First-principles data

compound; symmetry; method; theoretical band gap E_g [eV]
Ga2InBSb4; No. 115; DFT-HSE06; 0.3